Within rev-vdW-DF2, a sheet of SnZnS2 (space group R3m) (4 layers) is found to have a cleavage energy Ecl of 0.32 J/m2.
Within PBEsol, the (100) surface of Fe2SeTe (space group Pmmn) (7.8 Å film) is found to have an electron work function of 4.50 eV.
In3AlGa2N6 (space group Cm) was studied in PET-OMAD-S (machine-learned potential), where its average volume per atom equals 13.3 Å³ per atom.
Ti2GaAl (space group Pmmm) was studied in LDA, where its electronic DOS in a window of about ±0.2 eV centered on the Fermi energy equals 0.859 states/eV per atom and its Fermi-surface average of vF equals 3.144 10⁵ m/s.
A sheet of BaSr3F4I4 was studied in PBEsol, where its average two-dimensional elastic modulus E2D equals 45.78 N/m.
Within PBEsol, an ordered Cd0.2Zn0.8S0.8Te0.2(010) slab (space group R3m) (4.0 Å thick film) is found to have a valence band maximum below the vacuum level of 6.01 eV.
Within PBEsol, a B11 TiAg(100) slab (4.3 Å thick film) is found to have an electron work function of 3.94 eV.
Within PET-OMat-S+D3(BJ) (machine-learned potential), the (111) facet of cuprite (Cu2O) (5.0 Å thick film) is found to have a surface energy of 1.19 J/m2.
A freestanding sheet of ordered In0.5Ga0.5S (space group P-3m1) (4 monolayers) was studied in r2SCAN+D3(BJ), where its electron affinity (EA) equals 4.26 eV.
Within r2SCAN+D3(BJ), the (100) surface of orthorhombic LaScO3 (space group Pnma) (11.5 Å film) is found to have a valence band maximum below the vacuum level of 5.84 eV.
Al4N3P (space group P3m1) was studied in PBEsol (remark: without LO-TO splitting), where its highest phonon wavenumber at q = 0 (without LO–TO splitting) equals 744 1/cm.
Within RPBE+D3, RbAuO (space group I4/mmm) is found to have a computed largest energy gap near the Fermi level of 1.554 eV and a computed energy gap between occupied and unoccupied states of 1.554 eV.
Within WC, Zr8N5 (space group P-4m2) is found to have an electronic DOS in a window of about ±0.4 eV centered on the Fermi energy of 0.493 states/eV per atom.
Within PBEsol, a WP(110) slab (space group I41md) (5.7 Å thick film) is found to have an electron work function of 4.73 eV.
A freestanding sheet of α-MoO3 (space group Pnma) (1L) was studied in rev-vdW-DF2, where its mean nearest-neighbour distance equals 1.769 Å, its thickness between the outermost atoms equals 6.321 Å, its cell parameter a equals 3.689 Å and its lattice constant b equals 3.876 Å.
Within PBE+D3(BJ), a Va(Pt)⁰ center (site 4 of 5) in ordered PtS0.8Se1.2 (space group P1) (30-atom simulation cell) is found to have an electronic DOS in a window of about ±0.4 eV centered on the Fermi energy of 0.329 states/eV per atom.
a CsGaS2-mC16(001) slab (11.0 Å thick film) was studied in PBE, where its valence band maximum below the vacuum level equals 5.24 eV.
Within PBEsol, Hf2ZrC3 (space group P-3m1) is found to have an average volume per atom of 12.4 Å³ per atom.
Within PBEsol, a Pt(Fe) center in FeCoNi (space group P3m1) (1 of 9 replaced) is found to have a ΔE_sub of -0.42 eV.
Within PBE+D3(BJ), a MgSiO3(100) slab (space group C2/m) (10.4 Å thick film) is found to have an electron affinity (EA) of 3.46 eV.
Within rev-vdW-DF2, a Bi(Te) center (site 1 of 2) in ordered In0.75Ga0.25Te0.5Se0.5 (space group P3m1) (1 of 8 replaced) (remark: doubtful: the moment doesn't fit the electron count, so bands are partly filled on this k-mesh) is found to have a total magnetic moment per cell of 0.556 Bohr magnetons and a maximum atom-resolved spin moment of 0.147 Bohr magnetons.
Within PBEsol, a SrCl2(100) slab (space group Pnnm) (6.6 Å thick film) is found to have a surface energy of 0.26 J/m2.
Within PBE+D3(BJ), a sheet of AsSbSeTe2 (space group R3m) (1 layer) is found to have a heat of formation of -0.04 eV atom⁻¹.
A freestanding sheet of Ta3Te4S2 was studied in r2SCAN, where its electronic DOS in a window of about ±0.4 eV centered on the Fermi energy equals 0.493 states/eV per atom.